Simulation summary

[r2SCAN] CoPtBe2 (space group No. 225): B0 = 225 GPa
[r²SCAN+U] NbVF7 (space group No. 146): volume per atom = 13.3 Å^3/atom
[HSE06] NaTl2InF6 (space group Fm-3m): computed direct gap Eg^dir = 5.60 eV, mass per unit volume = 6.51 g/cm^3, energy relative to the most stable decomposition products = -19 meV/atom
[PBE] La4AuSbO4 (space group No. 65): mass per unit volume = 6.97 g/cm^3, energy relative to the most stable decomposition products = -54 meV/atom, cohesive energy of the solid = 6.21 eV per atom